Calculated properties

Calculations on Ga at the Cu(111)‖3C-SiC(111) coincidence interface, SiC being Si-terminated (1 solute per 0.72 nm², 13:9 surface unit cell match, twist angle 13.9°, SiC strain -1.4% and -1.4%) with PBEsol (remark: not checked against measurements; an idealized interface, with no sites tried inside the SiC) yield an E_seg at the most favorable segregation site, relative to a substitutional site in bulk Cu (negative if bound) of 0.00 eV.
Calculations on Ta solute atom in the Σ9 (114)/[1-10] symmetric tilt GB of face-centred cubic Cu (Cu substitutional site, 3.6 Å off the boundary plane, 1 solute/1.08 nm²) with r2SCAN (remark: this method missed its lab check) yield a segregation energy relative to a substitutional site in bulk Cu (negative = favorable segregation) of -0.19 eV.